Computed values

crystal; space group; case; theory; remark; result; experiment
CuSnBiTe3; P21/m; (010) surface, 8.5 Å film; sX-LDA; doubtful: this k-mesh is coarse for a metal; IP 5.37 eV; -
Bi₂Au₃Mg₈(0 1 0) surface; Cmmm; 21.9-Å-thick slab; HSE12s; -; density of states within about 0.2 eV of the Fermi energy 0.243 states/eV per atom; -
γ-Si3N4; Fd-3m; Mg substituting for Si (6-fold site), 16.7% Mg; r²SCAN; -; "total spin magnetic moment of the cell 2 μB; maximum local spin moment 0.272 μB"; -
Sn₂GeSi(0 1 0) surface; P2₁/m; 4.3 Å thick hydrogen-passivated film; DFT-LDA; -; calculated direct band gap 1.895 eV; -
Fe7Ni2; -; (0001) film, about 7 Å thick ({111} on the underlying cubic axes), with Mn for the outermost Fe; HISS; -; "density of states within about 0.2 eV of the Fermi energy 0.224 states/eV per atom; spin polarisation of the electronic states near the Fermi level 9.52 %; maximum local spin moment 4.452 μB"; -
iron trifluoride (FeF₃); I4₁/amd; -; DFT-LDA; -; maximum local spin moment 4.192 μB; FeF3 (pyrochlore, Fd-3m): ordered moment 3.32 μB (for Fe, neutron diffraction)
ZnTlCl₃; Cc; neutral Zn_Tl center, pure-element reservoirs, 30-atom supercell; GGA-PBEsol; -; formation energy E_f 1.98 eV; -
Sc3CF3; R-3; sheet, 1 layer; HSE06+D3(BJ); -; calculated bandgap 0.00 eV; -
Si₄As₃NO₂; P1; -; r²SCAN; -; calculated bandgap 1.65 eV; -
FeCa₂O₃Br; P4/nmm; sheet, 1 monolayer; BEEF-vdW; not the ground state; magnetization M 0.62 Bohr magnetons per atom; -
KSO₄; P-1; -; vdW-DF-cx; -; E_f -1.68 eV/atom; formation enthalpy -1916.1 kJ/mol for K2S2O8 (298 K)
HfZrCoSi2; I-4m2; -; HSE; -; "density of states within about 0.2 eV of the Fermi energy 0.433 states/eV per atom; spin polarisation of the electronic states near the Fermi level 39.72 %; maximum local spin moment 1.822 μB"; -
CdHg₄Se₄Te; Imm2; -; r²SCAN; -; cell volume per atom 30.7 A^3/atom; -
AlCuNiZr; P-3m1; -; rMS-RPBEl; -; density of states within about 0.4 eV of the Fermi energy 0.525 states/eV per atom; -
GaCu₂AuTe₄; I-42m; Si_Ga center, site fraction 1/4; r2SCAN+SOC; -; density of states within about 0.4 eV of the Fermi energy 0.495 states/eV per atom; -
SnRhIrHf; I-4m2; -; HSE; doubtful; density of states within about 0.4 eV of the Fermi energy 0.136 states/eV per atom; -
GaTi₃CN; P-3m1; -; HSE; -; density of states within about 0.4 eV of the Fermi energy 0.319 states/eV per atom; -
SnAg₂Se₃; Fdd2; Mn_Ag center (site 1 of 3), site fraction 1/8; MS-PBEl; doubtful: the moment doesn't fit the electron count, so bands are partly filled on this k-mesh; "total spin magnetic moment of the cell 4.356 μB; maximum local spin moment 4.216 μB"; -
CuNiCoTi; P4mm; -; EAM (force field); -; "C11 125.7 GPa; C12 134.6 GPa; C13 116.0 GPa; C33 150.0 GPa; C44 84.90 GPa"; -
chromium antimony triselenide (CrSbSe₃); Pnma; Ni_Cr center, site fraction 1/8; GGA-PBEsol; -; "total spin magnetic moment of the cell 19.99 μB; maximum local spin moment 2.851 μB"; -
In₃CuIr₂Mg₃(10-10) surface; P-62m; 6.6-Å-thick slab; r²SCAN; -; WF 4.06 eV; -
NiFe₃B₄; Imm2; -; PET-OMat-S (machine-learned potential); -; cell volume per atom 8.0 A^3/atom; -
PtMnBaO₆(11-20) surface; P312; 7.7-Å-thick slab; LDA+U; doubtful: it includes the strain energy of another functional's geometry; γ_surf 1.26 J m-2; -
Zn₂IrSr; P6₃/mmc; Au_Zn center, site fraction 1/16; r²SCAN; -; density of states within about 0.4 eV of the Fermi energy 0.481 states/eV per atom; -